DFT results

We ran r2SCAN+rVV10 on r2SCAN geometries on one excess Mo atom in hydrogenated a-SiN at 20 at.% H (electron chemical potential at midgap) (remark: not checked against measurements; the glass is a bond-switching model; no lower charge was tried) and found that its minimum-energy charge state q is 1 e.
We ran DD-PBE0 on r2SCAN geometries on an extra Ir atom in amorphous Zr2Al2O7 (Fermi level at mid-gap) (remark: not checked against measurements; a learned potential made the glass) and found that its minimum-energy charge state q is 1 e.
We ran r²SCAN on an interstitial metal atom, Ti, in organosilicate low-k dielectric (SiCOH) with [CH3]/[Si] = 2/3 (electron chemical potential at midgap) (remark: not checked against measurements; the glass is a bond-switching model; a higher charge may be more stable) and found that its minimum-energy charge state q is 1 e.
We ran PBEsol on r2SCAN geometries on interstitial Ni in amorphous SnO2 (electron chemical potential at midgap) (remark: not checked against measurements; a learned potential made the glass) and found that its minimum-energy charge state q is 3 e.
When interstitial Ag in amorphous Al3O3N (electron chemical potential at midgap) is calculated with PBEsol on r2SCAN geometries (remark: not checked against measurements; a learned potential made the glass), the minimum-energy charge state q is 1 e.
We ran r2SCAN+rVV10 on r2SCAN geometries on interstitial Co in amorphous AlN (electron chemical potential at midgap) (remark: not checked against measurements; a learned potential made the glass) and found that its minimum-energy charge state q is 1 e.
When vanadium on the silicon sublattice at the Si core of a vacancy-type Frank partial in SiC (space group P6_3mc) (polytype 4H, Burgers vector b = 1/4[0001], line sense ⟨11-20⟩, fault lying in (0001), best core structure located, defects 12.3 Å apart along the core) is calculated with HSE06 on r2SCAN geometries (remark: not checked against measurements), the thermodynamically stable defect charge state at the core, midgap Fermi level is 0.00 e, the stable q (bulk site, E_F − E_V = E_g/2) is 0.00 e, the +1/0 charge-state transition energy at the dislocation core, referenced to the bulk valence band edge is 0.99 eV, the 0/-1 charge-state transition energy at the dislocation core, referenced to the bulk valence band edge is 1.84 eV, the Fermi level above the bulk VBM at which the defect in the bulk changes between charge states +1 and 0 is 1.05 eV and the Fermi level above the bulk VBM at which the defect in the bulk changes between charge states 0 and -1 is 1.96 eV.
We ran HSE06 on r2SCAN geometries on Ti_i at the core of the undissociated 60° dislocation in Si (space group Fd-3m) (Burgers vector 1/2⟨110⟩, line along ⟨110⟩, glide plane (111), core structure: glide set, with a 5/7 ring and its core atoms paired along the line, one defect per 15.4 Å of line) (remark: not checked against measurements) and found that its thermodynamically stable defect charge state at the core, midgap Fermi level is 1 e, its stable q (bulk site, E_F − E_V = E_g/2) is 1 e, its Fermi level above the bulk VBM at which the defect in the bulk changes between charge states +2 and +1 is 0.14 eV and its Fermi level above the bulk VBM at which the defect in the bulk changes between charge states +1 and 0 is 1.07 eV.